At the HSE06 level, monoclinic C₆H₄N₄O₃Zn (P2₁/c) shows a calculated direct band gap of 4.30 eV and a calculated fundamental gap including spin–orbit effects of 4.22 eV. According to HSE06, triclinic Er₆CoBr₁₀ (P-1) (remark: 4f levels left out) has a calculated direct band gap of 0.71 eV. According to HSE06, trigonal CoPdIrO₆ (P-31c) has a calculated direct band gap of 0.90 eV. According to HSE06, orthorhombic Li₃CaCuN₂ (Imma) has a calculated direct band gap of 1.33 eV and a calculated fundamental gap including spin–orbit effects of 1.12 eV. At the HSE06 level, monoclinic La₂CoPdO₆ (P2₁/c) shows a calculated direct band gap of 2.28 eV. At the HSE06 level, monoclinic CsTlF₂ (C2/m) shows a calculated direct band gap of 4.85 eV, a calculated fundamental gap including spin–orbit effects of 4.57 eV and a calculated lowest direct bandgap including spin-orbit interaction of 4.68 eV. According to HSE06, cubic Rb₂MnPdBr₆ (Fm-3m) has a calculated direct band gap of 1.43 eV. According to HSE06, orthorhombic Na₅TlO₄ (Pbca) has a calculated direct band gap of 2.55 eV, a calculated fundamental gap including spin–orbit effects of 2.55 eV and a calculated lowest direct bandgap including spin-orbit interaction of 2.55 eV.